{"compound": "Y3Pt3InSn2", "space_group": "Amm2", "method": "DFT (r2SCAN)", "ħω_p [eV]": 3.63, "r.m.s. Fermi speed [×10⁵ m/s]": 5.57, "ρ0λ product [×10⁻¹⁶ Ω m²]": 21.4, "minimum unscreened plasma frequency [eV]": 2.38, "maximum Drude plasma frequency [eV]": 5.21, "ρλ product along the best axis [×10⁻¹⁶ Ω m²]": 10.9}
{"compound": "BaMgInAl2", "space_group": "Imm2, No. 44", "method": "DFT (r2SCAN)", "ħω_p [eV]": 3.83, "r.m.s. Fermi speed [×10⁵ m/s]": 6.44, "ρ0λ product [×10⁻¹⁶ Ω m²]": 23.6, "minimum unscreened plasma frequency [eV]": 2.62, "maximum Drude plasma frequency [eV]": 4.46, "ρλ product along the best axis [×10⁻¹⁶ Ω m²]": 17.7}
{"compound": "Sr3La3Au4", "space_group": "Amm2", "method": "DFT (r2SCAN)", "ħω_p [eV]": 1.89, "r.m.s. Fermi speed [×10⁵ m/s]": 2.49, "ρ0λ product [×10⁻¹⁶ Ω m²]": 37.1, "minimum unscreened plasma frequency [eV]": 1.56, "maximum Drude plasma frequency [eV]": 2.28, "ρλ product along the best axis [×10⁻¹⁶ Ω m²]": 27.1}
{"compound": "ScZr2Pd3", "space_group": "P4/mmm, No. 123", "method": "DFT (r2SCAN)", "ħω_p [eV]": 5.03, "r.m.s. Fermi speed [×10⁵ m/s]": 4.64, "ρ0λ product [×10⁻¹⁶ Ω m²]": 9.68, "minimum unscreened plasma frequency [eV]": 4.05, "maximum Drude plasma frequency [eV]": 5.46, "ρλ product along the best axis [×10⁻¹⁶ Ω m²]": 8.27}
{"compound": "In2GaF8", "space_group": "C2/m, No. 12", "method": "DFT (r2SCAN)", "ħω_p [eV]": 2.64, "r.m.s. Fermi speed [×10⁵ m/s]": 6.01, "ρ0λ product [×10⁻¹⁶ Ω m²]": 43.6, "minimum unscreened plasma frequency [eV]": 2.05, "maximum Drude plasma frequency [eV]": 3.38, "ρλ product along the best axis [×10⁻¹⁶ Ω m²]": 27.9}
{"compound": "Sr6RhBi2", "space_group": "P-62m", "method": "r2SCAN+rVV10", "ħω_p [eV]": 0.80, "r.m.s. Fermi speed [×10⁵ m/s]": 1.33, "ρ0λ product [×10⁻¹⁶ Ω m²]": 128, "minimum unscreened plasma frequency [eV]": 0.51, "maximum Drude plasma frequency [eV]": 1.19, "ρλ product along the best axis [×10⁻¹⁶ Ω m²]": 72.2}
{"compound": "Pd5Se8", "space_group": "F-43m, No. 216", "method": "DFT (r2SCAN)", "ħω_p [eV]": 1.51, "r.m.s. Fermi speed [×10⁵ m/s]": 2.45, "ρ0λ product [×10⁻¹⁶ Ω m²]": 63.6}
{"compound": "CrFe8", "space_group": "I4/mmm, No. 139", "method": "DFT (r2SCAN)", "ħω_p [eV]": 4.64, "r.m.s. Fermi speed [×10⁵ m/s]": 5.21, "ρ0λ product [×10⁻¹⁶ Ω m²]": 13.2, "minimum unscreened plasma frequency [eV]": 4.53, "maximum Drude plasma frequency [eV]": 4.84, "ρλ product along the best axis [×10⁻¹⁶ Ω m²]": 12.2}
{"compound": "La5Si2As2", "space_group": "Cmce, No. 64", "method": "r2SCAN+rVV10", "ħω_p [eV]": 1.78, "r.m.s. Fermi speed [×10⁵ m/s]": 2.13, "ρ0λ product [×10⁻¹⁶ Ω m²]": 36.1, "minimum unscreened plasma frequency [eV]": 1.59, "maximum Drude plasma frequency [eV]": 1.89, "ρλ product along the best axis [×10⁻¹⁶ Ω m²]": 32.1}
{"compound": "Mg3Zn8In", "space_group": "P3m1, No. 156", "method": "DFT (r2SCAN)", "ħω_p [eV]": 6.04, "r.m.s. Fermi speed [×10⁵ m/s]": 9.30, "ρ0λ product [×10⁻¹⁶ Ω m²]": 13.1, "minimum unscreened plasma frequency [eV]": 5.96, "maximum Drude plasma frequency [eV]": 6.08, "ρλ product along the best axis [×10⁻¹⁶ Ω m²]": 12.8}
{"compound": "Pt2SnGe2", "space_group": "C2/m, No. 12", "method": "DFT (r2SCAN)", "ħω_p [eV]": 5.38, "r.m.s. Fermi speed [×10⁵ m/s]": 7.61, "ρ0λ product [×10⁻¹⁶ Ω m²]": 14.0, "minimum unscreened plasma frequency [eV]": 4.85, "maximum Drude plasma frequency [eV]": 5.87, "ρλ product along the best axis [×10⁻¹⁶ Ω m²]": 12.8}
{"compound": "Mg4Ir7Sb6", "space_group": "Im-3m", "method": "DFT (r2SCAN)", "ħω_p [eV]": 2.43, "r.m.s. Fermi speed [×10⁵ m/s]": 4.24, "ρ0λ product [×10⁻¹⁶ Ω m²]": 37.7}
{"compound": "Cu2VSe4", "space_group": "P-42m, No. 111", "method": "r2SCAN+rVV10", "ħω_p [eV]": 2.17, "r.m.s. Fermi speed [×10⁵ m/s]": 2.29, "ρ0λ product [×10⁻¹⁶ Ω m²]": 27.0, "minimum unscreened plasma frequency [eV]": 1.91, "maximum Drude plasma frequency [eV]": 2.29, "ρλ product along the best axis [×10⁻¹⁶ Ω m²]": 26.7}
{"compound": "Rb6Au4F", "space_group": "P4/mnc, No. 128", "method": "DFT (r2SCAN)", "ħω_p [eV]": 1.77, "r.m.s. Fermi speed [×10⁵ m/s]": 3.55, "ρ0λ product [×10⁻¹⁶ Ω m²]": 59.6, "minimum unscreened plasma frequency [eV]": 1.37, "maximum Drude plasma frequency [eV]": 2.37, "ρλ product along the best axis [×10⁻¹⁶ Ω m²]": 35.5}
{"compound": "CoNiSi4", "space_group": "R-3m, No. 166", "method": "DFT (r2SCAN)", "ħω_p [eV]": 5.72, "r.m.s. Fermi speed [×10⁵ m/s]": 9.60, "ρ0λ product [×10⁻¹⁶ Ω m²]": 14.8, "minimum unscreened plasma frequency [eV]": 5.53, "maximum Drude plasma frequency [eV]": 5.82, "ρλ product along the best axis [×10⁻¹⁶ Ω m²]": 14.2}
{"compound": "MgPd2Ga", "space_group": "Cmcm", "method": "DFT (r2SCAN)", "ħω_p [eV]": 7.09, "r.m.s. Fermi speed [×10⁵ m/s]": 9.02, "ρ0λ product [×10⁻¹⁶ Ω m²]": 9.06, "minimum unscreened plasma frequency [eV]": 6.88, "maximum Drude plasma frequency [eV]": 7.39, "ρλ product along the best axis [×10⁻¹⁶ Ω m²]": 8.30}